First-principles data

Formula & Symmetry & Case & Theory & Remark & Result \\
\hline
Ir interstitial in a-W36Si14N50 & - & inserted into the largest voids, then relaxed, average over sites & PBEsol on r2SCAN geometries & not checked against measurements; a learned potential made the glass; the glass settled further at some sites & dissolution energy relative to bulk Ir 0.47 eV \\
pentatitanium trisilicide & P6_3/mcm & Co-for-Si substitution, rich limits from the elemental reference phases or the onset of spontaneous vacancy formation, neglecting secondary compound phases & RPBE on r2SCAN geometries & not checked against measurements & Co impurity formation energy in the Ti-rich limit, referenced to bulk Co -0.17 eV; Co impurity formation energy in the Si-rich limit, referenced to bulk Co 1.83 eV \\